Computed values

Compound  Case  Method  Remark  Result
underdense amorphous InGaZnO4 of density 5.53 g/cm³  11 O atoms (those within 4 Å of the defect) at an O vacancy (charge 0; the missing O was bonded to 3 In and 1 Ga; nearest metals In at 1.7 Å, Ga at 1.8 Å, In at 2.4 Å, In at 2.6 Å and Zn at 3.3 Å)  r2SCAN meta-GGA  not checked against measurements; a learned potential made the glass  mean O 1s ΔBE (initial state, same atoms, defective minus defect-free) 0.00 eV
bare m-HfO2(001) surface  etch step CHF3(g) → CHF2 (on 1 Hf and 1 O) + F (on 2 Hf) (CHF3 breaking its C-F bond), 1.06 nm^2 surface supercell  r2SCAN+rVV10  the surface is metastable, as it has a lower form  net Bader charge on the reacting Hf atom at the saddle point 2.71 e; net Bader charge on the reacting O atom at the saddle point -1.32 e; net Bader charge on the reacting C atom at the saddle point 1.50 e; net Bader charge on the reacting F atom at the saddle point -0.72 e
amorphous Si3N4 with F and NH surface densities of 4.3 and 4.3 nm⁻², respectively  reaction N-H* + HfCl4 → N-HfCl3* + HCl, simulation cell cross-section 1.16 nm²  ωB97M-V//r2SCAN+rVV10  r2SCAN+rVV10 missed its lab check on barriers; its edge-sharing tetrahedra may be unusually reactive; one patch of a glass that a learned potential made; the slab has a lower form  ETS − EIS, with the adsorbed state as initial state (IS) 1.35 eV; transition-state energy relative to the separated reactants 0.27 eV
adsorbed SiH2I2 on a fluorinated wz-ZnO (10-10) surface carrying 11.9 F atoms per nm²  coverage 0.75 per nm², reacted: split into SiH2FI (with F from the surface, unbound) and I (on Zn), 1 I-Si bond opened  RPBE-D3//r2SCAN+rVV10  not checked against measurements; the surface is metastable, as it has a lower form; other products may be lower  energy of reactive adsorption from the gas phase, negative for exothermic adsorption -1.56 eV